Calculated properties

According to BLYP, Sr2LaCoMnO7 (#107) has a density of states within about 0.4 eV of the Fermi level of 0.310 states/eV per atom, a spin polarisation near the Fermi level of -38.60 % and a largest spin moment on one atom of 2.633 μB.

At the r2SCAN level, MgAgCuIn (#216) shows a density of states within about 0.4 eV of the Fermi level of 0.219 states/eV per atom.

According to HSE12, a neutral La vacancy in La2ScPt3Si4 (P-4m2) (30-atom cell) has a density of states within about 0.4 eV of the Fermi level of 0.349 states/eV per atom.

According to HSE03, Nb2CuZn3 (#194) has a density of states within about 0.4 eV of the Fermi level of 0.713 states/eV per atom.

According to HISS, Lu substituting for Y in Mg3Y2Cu (R-3m) (1 in 8) has a density of states within about 0.4 eV of the Fermi level of 0.623 states/eV per atom.

According to OFR2, Te-site Br (site 4 of 4) in Sn4AsTe7 (#164) (1-in-21 replacement) has a density of states within about 0.4 eV of the Fermi level of 0.412 states/eV per atom.

According to rMS-RPBEl, Co3NiMn4 (#229) has a density of states within about 0.4 eV of the Fermi level of 0.624 states/eV per atom, a spin polarisation near the Fermi level of 74.82 % and a largest spin moment on one atom of 3.218 μB.

At the PBEsol level, S substituting for O (next to 1 Ni) in NiBi2O6 (P42/mnm) (1 in 24) (remark: doubtful: the cell isn't fully relaxed) shows a density of states within about 0.4 eV of the Fermi level of 0.382 states/eV per atom, a spin polarisation near the Fermi level of 12.14 %, a net spin moment of the cell of 3.377 μB and a largest spin moment on one atom of 0.947 μB.

At the r2SCAN level, Pd-site Mg in kotulskite (PdTe) (1-in-16 replacement) shows a density of states within about 0.4 eV of the Fermi level of 0.500 states/eV per atom.

At the MVS level, a neutral Ge vacancy (10-fold site) in Ni7Ge4 (#187) (33-atom supercell) shows a density of states within about 0.4 eV of the Fermi level of 0.617 states/eV per atom.

According to r²SCAN-L, purple plague (AuAl2) (Fm-3m) has a density of states within about 0.4 eV of the Fermi level of 0.301 states/eV per atom.

According to r²SCAN+rVV10, a neutral Cr vacancy (site 1 of 2) in Cr5MnSi2 (P-4m2) (32-atom cell) (remark: doubtful) has a density of states within about 0.4 eV of the Fermi level of 0.684 states/eV per atom, a spin polarisation near the Fermi level of 8.13 %, a net spin moment of the cell of 3.745 μB and a largest spin moment on one atom of 2.619 μB.

According to HSE06, a neutral Pt vacancy (site 3 of 4) in Y3Pt8Cu (#8) (36-atom supercell) has a density of states within about 0.4 eV of the Fermi level of 0.413 states/eV per atom.

At the r2SCAN level, Cu substituting for Co (14-fold site) in Hf2ZrCo3 (P4/mmm) (1 in 12) shows a density of states within about 0.4 eV of the Fermi level of 0.527 states/eV per atom, a spin polarisation near the Fermi level of 48.94 %, a net spin moment of the cell of 9.796 μB and a largest spin moment on one atom of 1.473 μB.

According to TPSS, P-site As in MgNiP (#194) (1-in-8 replacement) has a density of states within about 0.4 eV of the Fermi level of 0.479 states/eV per atom.

According to r2SCAN, the neutral N self-interstitial in Hf4ZnN2S (#187) (32-atom supercell) has a density of states within about 0.4 eV of the Fermi level of 0.273 states/eV per atom.